Simulation summary

Mn2NiCo (Pmm2)
functional: SCAN
magnetic moment per atom: 2.08 Bohr magnetons per atom